Computed values

r2SCAN meta-GGA predicts that BaMgO2 (Pnma) has a polycrystalline shear wave velocity of 2.977 km s⁻¹ and a θ_D from the mean sound velocity of 394.7 K.
PET-OMAD-S (machine-learned potential) predicts that Ti5Re2Mo (Pmm2) has a polycrystalline shear wave velocity of 2.529 km s⁻¹ and a θ_D from the mean sound velocity of 338.3 K.
MACE-MPA-0 (machine-learned potential) predicts that Ni6Fe4CoPt (P1) has a polycrystalline shear wave velocity of 2.839 km s⁻¹ and a θ_D from the mean sound velocity of 415.7 K.
MACE-MPA-0 (machine-learned potential) gives MnCo2Ni12 (C2/m) a polycrystalline shear wave velocity of 3.284 km s⁻¹ and a θ_D from the mean sound velocity of 490.1 K.
PET-MAD-S 1.6+D3(BJ) (machine-learned potential) gives Ca4CuAg3Te4F4 (I-42m) a polycrystalline shear wave velocity of 1.933 km s⁻¹ and a θ_D from the mean sound velocity of 237.7 K.
PET-MAD-S 1.6 (machine-learned potential) predicts that La2GaAl2Si3 (Pm) has a polycrystalline shear wave velocity of 3.026 km s⁻¹ and a θ_D from the mean sound velocity of 363.2 K.
r2SCAN meta-GGA predicts that Y6Zn3SiGe2 (C2/m) has a polycrystalline shear wave velocity of 2.502 km s⁻¹ and a θ_D from the mean sound velocity of 295.8 K.
DFT (PBEsol) predicts that Co6Pd (I4/mmm) has a polycrystalline shear wave velocity of 3.266 km s⁻¹ and a θ_D from the mean sound velocity of 487.3 K.
rigid-ion Morse (force field) gives Mg4SnGeO8 (F-43m) a polycrystalline shear wave velocity of 3.722 km s⁻¹ and a θ_D from the mean sound velocity of 557.4 K.
DFT (PBEsol) gives Ta4Re3Ir (Pmmm) a polycrystalline shear wave velocity of 2.562 km s⁻¹ and a θ_D from the mean sound velocity of 339.3 K.
SevenNet-0+D3(BJ) (machine-learned potential) predicts that ZnAlGaSiAs4 (I-4) has a polycrystalline shear wave velocity of 2.301 km s⁻¹ and a θ_D from the mean sound velocity of 273.5 K.
PET-OMat-S (machine-learned potential) predicts that Ba2Pd4As2BiSb (Cmcm) has a polycrystalline shear wave velocity of 1.938 km s⁻¹ and a θ_D from the mean sound velocity of 223.2 K.
DFT (PBEsol) gives Ba2CdSb2 (Cmc21) a polycrystalline shear wave velocity of 1.762 km s⁻¹ and a θ_D from the mean sound velocity of 175.8 K.
MACE-MPA-0+D3(BJ) (machine-learned potential) gives K2SiAsP (Ima2) a polycrystalline shear wave velocity of 2.033 km s⁻¹ and a θ_D from the mean sound velocity of 225.8 K.
DFT (PBEsol) predicts that ordered Li2BaAs1.5P0.5 (Amm2) has a polycrystalline shear wave velocity of 2.902 km s⁻¹ and a θ_D from the mean sound velocity of 344.0 K.
CHGNet 0.3.0+D3(BJ) (machine-learned potential) gives Lu2NbVO8 (C2) a polycrystalline shear wave velocity of 2.369 km s⁻¹ and a θ_D from the mean sound velocity of 350.8 K.
r2SCAN meta-GGA gives Na6CrFeSi2C2O14 (Pm) (remark: not the ground state) a polycrystalline shear wave velocity of 3.095 km s⁻¹ and a θ_D from the mean sound velocity of 458.6 K.
DFT (PBEsol) gives Fr3K2AgSbP (R3m) a polycrystalline shear wave velocity of 1.191 km s⁻¹ and a θ_D from the mean sound velocity of 117.7 K.
SevenNet-0 (machine-learned potential) predicts that Cs2Rb3CuSb2 (R3m) has a polycrystalline shear wave velocity of 1.336 km s⁻¹ and a θ_D from the mean sound velocity of 127.6 K.
PET-OMAD-S+D3(BJ) (machine-learned potential) gives Sr3In3Sn2GeH3 (R3) a polycrystalline shear wave velocity of 2.138 km s⁻¹ and a θ_D from the mean sound velocity of 253.4 K.
MACE-MPA-0 (machine-learned potential) gives Co4Ru2NiPdCu6 (Amm2) a polycrystalline shear wave velocity of 2.776 km s⁻¹ and a θ_D from the mean sound velocity of 400.7 K.
PET-OMat-S (machine-learned potential) predicts that Hf2Zr2Pt3Au (I4mm) has a polycrystalline shear wave velocity of 1.851 km s⁻¹ and a θ_D from the mean sound velocity of 230.3 K.
GFN1-xTB (tight binding) predicts that ordered Al0.75Ga0.25P0.75Sb0.25 (Amm2) has a polycrystalline shear wave velocity of 3.106 km s⁻¹ and a θ_D from the mean sound velocity of 365.9 K.
EAM (force field) predicts that FePtCuNi2 (Pm) has a polycrystalline shear wave velocity of 2.064 km s⁻¹ and a θ_D from the mean sound velocity of 303.0 K.